monoclinic Sn₂Se₃Te (space group Pm), free-standing 2D crystal, N = 2 layers by rev-vdW-DF2 (remark: doubtful) -> work function Φ 5.71 eV
D019 Fe3Ge (space group P63/mmc), (10-11) surface, 9.0 Å film by r2SCAN (remark: doubtful) -> work function Φ 4.06 eV